{"compound": "OH-terminated amorphous InGaZnO4 (6.9 OH nm⁻²)", "system": "surface Ga atom (bonded to 4 O, and to N of the adsorbate; 2.3 Å below the adsorbate-free surface's top heavy atom) beside intact adsorbed aniline, adsorbate coverage of 0.86 per nm²", "method": "HSE06 ΔSCF on r²SCAN+rVV10 geometries", "remark": "its lab check passed, but had no case like this; one small patch, and a learned potential made the glass; the surface is metastable, as it has a lower form", "core-level Ga 2p3/2 binding-energy shift (relative to the substrate's own line) [eV]": 0.51}
{"compound": "(101)-oriented α-cristobalite SiO2 with surface concentrations of 2.4 × 10¹⁴ OSi(CH3)3/cm² and 2.4 × 10¹⁴ OH/cm²", "system": "Ga atom (bonded to 3 C, and to O of the surface) of intact adsorbed GaMe3, adsorbate coverage of 0.61 per nm²", "method": "r²SCAN ΔSCF on r²SCAN+rVV10 geometries", "remark": "not checked against measurements; one of several forms of this termination", "core-level Ga 2p3/2 binding-energy shift (relative to Ga bonded to 3 C in gaseous GaMe3) [eV]": -1.86, "initial-state part of the Ga 2p3/2 shift (relative to Ga bonded to 3 C in gaseous GaMe3) [eV]": -0.89, "final-state (screening) part of the Ga 2p3/2 shift (relative to Ga bonded to 3 C in gaseous GaMe3) [eV]": -0.97}
{"compound": "clean (110) surface of GaAs", "system": "surface Ga atom (bonded to 3 As, and to Cl and Hf of the adsorbate; 0.6 Å below the adsorbate-free surface's top heavy atom) beside intact adsorbed HfCl4, adsorbate coverage of 0.74 per nm²", "method": "HSE06 ΔSCF on r²SCAN+rVV10 geometries", "remark": "its lab check passed, but had no case like this", "core-level Ga 2p3/2 binding-energy shift (relative to the substrate's own line) [eV]": 0.28}
{"compound": "GaN(10-10), with one F on each top Ga and one H on each top N", "system": "surface Ga atom (bonded to F and 3 N; 1.6 Å below the surface's top heavy atom; one of 6 alike)", "method": "HSE06 ΔSCF on r²SCAN+rVV10 geometries", "remark": "its lab check passed, but had no case like this", "core-level Ga 2p3/2 binding-energy shift (relative to the substrate's own line) [eV]": 0.26}
{"compound": "gaseous gallium tribromide (GaBr3)", "system": "Ga atom (bonded to 3 Br), free molecule", "method": "r²SCAN ΔSCF on r²SCAN+rVV10 geometries", "remark": "its lab check passed, but lacked some of these elements", "core-level Ga 2p3/2 binding-energy shift (relative to Ga bonded to 3 C in gaseous GaMe3) [eV]": 2.59, "initial-state part of the Ga 2p3/2 shift (relative to Ga bonded to 3 C in gaseous GaMe3) [eV]": 2.76, "final-state (screening) part of the Ga 2p3/2 shift (relative to Ga bonded to 3 C in gaseous GaMe3) [eV]": -0.17}
{"compound": "β-Ga2O3 (010) surface without adsorbates", "system": "surface Ga atom (bonded to 3 O, and to Cl of the adsorbate; 0.1 Å above the adsorbate-free surface's top heavy atom; one of 2 alike) beside the adsorbed product of the step HfCl4 → HfCl3* + Cl*, adsorbate coverage of 0.73 per nm²", "method": "HSE06 ΔSCF on r²SCAN+rVV10 geometries", "remark": "its lab check passed, but had no case like this; the surface is metastable, as it has a lower form; the product may have lower forms", "core-level Ga 2p3/2 binding-energy shift (relative to the substrate's own line) [eV]": 0.15}
{"compound": "OH-terminated amorphous Al2O3 (7.2 OH nm⁻²)", "system": "Ga atom (bonded to 3 C, and to O of the surface) of intact adsorbed GaMe3, adsorbate coverage of 0.90 per nm²", "method": "HSE06 ΔSCF on r²SCAN+rVV10 geometries", "remark": "not checked against measurements; one small patch, and a learned potential made the glass; the surface is metastable, as it has a lower form; a bond of the surface opens", "core-level Ga 2p3/2 binding-energy shift (relative to Ga bonded to 3 C in gaseous GaMe3) [eV]": -2.21}
{"compound": "Si(100)(2×1) with 0.5 ML OH and 0.5 ML H paired on each dimer, with OH confined to one side of the row", "system": "Ga atom (bonded to 3 C, and to O of the surface) of intact adsorbed GaMe3, adsorbate coverage of 0.85 per nm²", "method": "HSE06 ΔSCF on r²SCAN+rVV10 geometries", "remark": "not checked against measurements", "core-level Ga 2p3/2 binding-energy shift (relative to Ga bonded to 3 C in gaseous GaMe3) [eV]": -2.27}
{"compound": "Mo(110)-(2×1)-O (θ = 1/2, 3-fold hollow sites)", "system": "Ga atom (in C4H10Ga; bonded to 2 C, and to 2 O of the surface) of reacted GaEt3 (split into C4H10Ga (on O) and C2H5 (on Mo)), adsorbate coverage of 0.89 per nm²", "method": "r²SCAN ΔSCF on r²SCAN+rVV10 geometries", "remark": "not checked against measurements; other products may be lower", "core-level Ga 2p3/2 binding-energy shift (relative to Ga bonded to 3 C in gaseous GaEt3, after adding the adsorbate-free surface's work function) [eV]": -0.35, "initial-state part of the Ga 2p3/2 shift (relative to Ga bonded to 3 C in gaseous GaEt3, after adding the adsorbate-free surface's work function) [eV]": 1.39, "final-state (screening) part of the Ga 2p3/2 shift (relative to Ga bonded to 3 C in gaseous GaEt3, after adding the adsorbate-free surface's work function) [eV]": -1.74}
{"compound": "gaseous gallium monochloride (GaCl)", "system": "Ga atom (bonded to Cl), free molecule", "method": "RPBE ΔSCF on r²SCAN+rVV10 geometries", "remark": "its lab check passed, but lacked some of these elements", "core-level Ga 2p3/2 binding-energy shift (relative to Ga bonded to 3 C in gaseous GaMe3) [eV]": 2.18}
{"compound": "bare RuAl(110)", "system": "Ga atom (bonded to 2 C, and to 2 Ru and Al of the surface) of intact adsorbed GaEt3, coverage 1.00 per nm²", "method": "PBEsol ΔSCF on r²SCAN+rVV10 geometries", "remark": "not checked against measurements; partly dissociated, with a bond stretched by over 18%; at best metastable, as a reacted form is lower", "core-level Ga 2p3/2 binding-energy shift (relative to Ga bonded to 3 C in gaseous GaEt3, after adding the adsorbate-free surface's work function) [eV]": -1.75}